Experimentally, BaTiO3 (P4mm) has a density of 5.9 g/cm³ (single crystal, given as specific gravity). Within r²SCAN, tetragonal perovskite barium metatitanate is found to have a D_calc of 5.97 g cm⁻³, an E_compound − E_competing phases of -39 meV per atom and an E_coh of 6.46 eV/atom.
The (130) facet of tetragonal Cr4CaC4 in #87 was studied in r²SCAN, where its work function Φ equals 3.57 eV.